First-principles data

At the rSCAN level, a sheet of SnPtSe4 (C2/m) (2 layers) shows a calculated smallest direct gap of 0.854 eV.
According to PBEsol, a neutral Pt vacancy in L10 FePt (P4/mmm) (32-atom cell) has a density of states within about 0.4 eV of the Fermi level of 0.825 states/eV per atom, a spin polarisation near the Fermi level of -38.25 %, a net spin moment of the cell of 51.89 μB and a largest spin moment on one atom of 2.906 μB.